Calculated properties

With optB88-vdW//rev-vdW-DF2, we obtain for *SiF$_{2}$I → *SiFI + *F on the Co/Si-terminated CoSi(100) facet (remark: the same calculation in rev-vdW-DF2 missed its lab check; no saddle was found on the path) a forward barrier on the proposed reaction coordinate, measured from the adsorbed reactant of 0.61 eV. Calculations on a vacuum-separated ZrO$_{2}$ (010) slab containing 6 cation layers and constructed from the monoclinic structure (space group P21/c) (27 Å² surface cell, 2 × (one O swapped for 2 F) on each of the top and bottom faces) with one-shot HSE06 on r²SCAN+rVV10 orbitals and geometries (remark: not checked against measurements; the k-mesh can miss a band edge) yield an ionization energy averaged over both surfaces of 9.85 eV, an electron affinity χ (two-surface average) of 4.36 eV and a calculated band gap (counting any surface states) of 5.5 eV. With RPBE//r²SCAN+rVV10, we obtain for the reaction GaCl3* → Ga vacancy + GaCl3(g) at a top Ga atom (originally bonded to 5 F) on GaF3(01-12) at its fivefold site (2.01 nm² cell) (remark: not checked against measurements; a state may be metastable) an energy required for desorption of the etch product of 0.70 eV. With B2GP-PLYP-D3(BJ)//ωB97X-D3(BJ), we obtain for the gas-phase dissociative ionization e⁻ + Mn(MeCp) → Mn + MeCp⁺ + 2 e⁻ (remark: not checked against measurements; a ground state's spin is unsure) a thermochemical threshold at 0 K of 10.13 eV. With optB88-vdW//rev-vdW-DF2, we obtain for scission of chemisorbed W(CO) into adsorbed W and adsorbed CO on tetragonal WSi$_{2}$(112) terminated by Si (remark: the same calculation in rev-vdW-DF2 missed its lab check; the top lies below the separated reactants or products) an activation barrier relative to the adsorbed reactant of 1.23 eV. With transition-state theory on HSE06-D3(BJ)//r²SCAN+rVV10, we obtain for the reaction H2(g) + Br* → H* + HBr(g) (exchange with a surface group; the two bonds swap partners) at a surface Ge atom on Ge(001) surface with a 2×1 surface unit cell and Br termination (A = 2.56 nm² per surface cell) (remark: not checked against measurements) a log rate (base 10, s⁻¹ per free site) with the gas at 1 Torr as the initial state, at 300 °C of -11.5, a log rate (base 10, s⁻¹ per free site) with the gas at 1 Torr as the initial state, at 400 °C of -9.2 and a log rate (base 10, s⁻¹ per free site) with the gas at 1 Torr as the initial state, at 500 °C of -7.5. Calculations on the aqueous oxidation of the Ge-Sn bond of Ge(OH)3-SnH3 (a cluster model of GeSn) by HO2⁻ (3 further explicit waters, etchant at 1 mol/L, multistep oxidation) with LC-ωPBE-D3(BJ)/SMD//B3LYP-D4 (remark: this method missed its lab check) yield a G$_{rel}$ of the reactant complex (RC) at 25 °C, with the infinitely separated reactants set to zero of 9.2 kJ mol⁻¹, a relative Gibbs energy of TS1 (Ge-O formation, 25 °C, separated reactants taken as zero) of 21.6 kJ mol⁻¹, a ΔG$_{IM}$ relative to the sum of the isolated reactants (adduct intermediate, T = 25 °C) of 14.7 kJ mol⁻¹, a Gibbs energy of the second transition state relative to the separated reactants (Sn-O forms, Ge-Sn breaks, O-O breaks and 2 H transfers, 25 °C) of 86.1 kJ/mol and a G(product complex) − G(separated reactants) at 25 °C of -349.9 kJ mol⁻¹. With CCSD(T)//ωB97X-D3(BJ), we obtain for the vapor-phase elimination of atomic I from CFBrI to give CFBr (remark: not checked against measurements) a dissociation energy at 0 K of 1.21 eV. With r²SCAN-D4//ωB97X-D3(BJ), we obtain for the gas-phase dissociative electron attachment e⁻ + WO2Cl2 → WO2Cl⁻ + Cl (remark: not checked against measurements) a thermochemical threshold at 0 K of 2.38 eV. Calculations on the reaction H(g) + H* → H2(g) (abstraction by a radical) at a surface Si atom on H-covered Si(001)-2×1, with one C atom just under the site (2.36 nm² cell) with r²SCAN+rVV10 (remark: not checked against measurements) yield an energy of adsorption before reaction, with negative values for bound states of -0.07 eV, an overall reaction energy, from separated reactants to separated products of -1.08 eV, a ΔE$_{rxn}$ from the separated reactants to the adsorbed products, prior to desorption of -1.11 eV and an energy of desorption of the gaseous product of 0.03 eV. With ωB97M-V//ωB97X-D3(BJ), we obtain for the gas-phase dissociation Nb(OMe)2⁻ → Nb(OMe) + OCH3⁻ (remark: not checked against measurements) a dissociation energy (T = 0 K) of 4.23 eV. Calculations on a Zr vacancy (V$_{\mathrm{Zr}}$) in Al$_{3}$Zr$_{4}$ (P6/mmm, No. 191) (site point group 6mm, Wyckoff multiplicity 2) with r²SCAN + dilute-defect thermodynamics with r²SCAN vibrations (remark: this method missed its lab check on diffusion in compounds; uses lower magnetic states in which it wasn't relaxed) yield a log10 of the equilibrium defect concentration per lattice site at 400 °C in the stoichiometric crystal of -16.6, a log10 of the equilibrium defect site fraction (per lattice site) at 400 °C, 0.2 at.% Al excess of -13.1 and a log10 of the equilibrium defect site fraction (per lattice site) at 400 °C, 0.2 at.% Zr excess of -20.1.